{"formula": "TaVSi (tantalum vanadium silicide)", "sg": "P6̄2m, No. 189", "xc": "DFT (r2SCAN)", "mean Ta Bader volume [Å3]": 15.5, "mean V Bader volume [Å3]": 10.9, "mean Si Bader volume [Å3]": 17.6}
{"formula": "Br4 Cl2 Pt1 Tl2", "sg": "C2/m, No. 12", "xc": "r2SCAN+rVV10", "mean Tl Bader volume [Å3]": 29.9, "mean Pt Bader volume [Å3]": 15.2, "mean Br Bader volume [Å3]": 30.8, "mean Cl Bader volume [Å3]": 26.9}
{"formula": "La3Y", "sg": "Cmmm", "xc": "DFT (r2SCAN)", "mean La Bader volume [Å3]": 36.9, "mean Y Bader volume [Å3]": 33.7}
{"formula": "Hf-Zr-In compound Hf₂ZrIn₃", "sg": "Cmmm, No. 65", "xc": "DFT (r2SCAN)", "mean Hf Bader volume [Å3]": 18.8, "mean Zr Bader volume [Å3]": 18.0, "mean In Bader volume [Å3]": 24.6}
{"formula": "CaAlB3O7", "sg": "Cmme", "xc": "DFT (r2SCAN)", "mean Ca Bader volume [Å3]": 12.0, "mean Al Bader volume [Å3]": 3.2, "mean B Bader volume [Å3]": 1.2, "mean O Bader volume [Å3]": 11.9}
{"formula": "V-Mo-Al compound V₅Mo₆Al", "sg": "Cmmm, No. 65", "xc": "DFT (r2SCAN)", "mean V Bader volume [Å3]": 11.7, "mean Mo Bader volume [Å3]": 17.6, "mean Al Bader volume [Å3]": 11.0}
{"formula": "Ba₄AlNbO₈ (barium aluminum niobium oxide)", "sg": "P2₁/c, No. 14", "xc": "DFT (r2SCAN)", "mean Ba Bader volume [Å3]": 23.6, "mean Al Bader volume [Å3]": 3.6, "mean Nb Bader volume [Å3]": 9.0, "mean O Bader volume [Å3]": 15.5}
{"formula": "La-Cu-Al compound LaCu₄Al₂", "sg": "I4/mmm, No. 139", "xc": "DFT (r2SCAN)", "mean La Bader volume [Å3]": 19.7, "mean Cu Bader volume [Å3]": 16.5, "mean Al Bader volume [Å3]": 12.1}
{"formula": "HfZrSnN (hafnium zirconium tin nitride)", "sg": "P6̄m2, No. 187", "xc": "DFT (r2SCAN)", "mean Hf Bader volume [Å3]": 14.0, "mean Zr Bader volume [Å3]": 14.8, "mean Sn Bader volume [Å3]": 26.7, "mean N Bader volume [Å3]": 12.4}
{"formula": "C8H6ClNO4", "sg": "P-1", "xc": "r2SCAN+rVV10", "mean C Bader volume [Å3]": 9.0, "mean H Bader volume [Å3]": 5.9, "mean O Bader volume [Å3]": 15.8, "mean N Bader volume [Å3]": 6.9, "mean Cl Bader volume [Å3]": 28.7}
{"formula": "Y-Pt-Ga compound Y₄Pt₂Ga₅", "sg": "P2/m, No. 10", "xc": "DFT (r2SCAN)", "mean Y Bader volume [Å3]": 15.8, "mean Pt Bader volume [Å3]": 25.4, "mean Ga Bader volume [Å3]": 24.1}
{"formula": "C2 Li3 Mn2 Na3 O14 P2", "sg": "P1, No. 1", "xc": "r2SCAN+U", "mean Na Bader volume [Å3]": 8.3, "mean Li Bader volume [Å3]": 3.5, "mean Mn Bader volume [Å3]": 10.5, "mean C Bader volume [Å3]": 3.5, "mean P Bader volume [Å3]": 2.8, "mean O Bader volume [Å3]": 15.9}
{"formula": "CuSeO4·H2O", "sg": "P-1", "xc": "r2SCAN+U", "mean Cu Bader volume [Å3]": 9.5, "mean H Bader volume [Å3]": 1.7, "mean Se Bader volume [Å3]": 8.1, "mean O Bader volume [Å3]": 15.0}
{"formula": "TlCe2CuS4", "sg": "Cmcm", "xc": "DFT (r2SCAN)", "mean Tl Bader volume [Å3]": 30.8, "mean Ce Bader volume [Å3]": 20.4, "mean Cu Bader volume [Å3]": 13.9, "mean S Bader volume [Å3]": 29.4}
{"formula": "Nb2FeCo3", "sg": "P63/mmc", "xc": "DFT (r2SCAN)", "mean Nb Bader volume [Å3]": 14.4, "mean Fe Bader volume [Å3]": 11.9, "mean Co Bader volume [Å3]": 12.7}
{"formula": "Tb₂ReB₆ (terbium rhenium boride)", "sg": "Pbam, No. 55", "xc": "DFT (r2SCAN)", "mean Tb Bader volume [Å3]": 13.9, "mean Re Bader volume [Å3]": 15.4, "mean B Bader volume [Å3]": 9.2}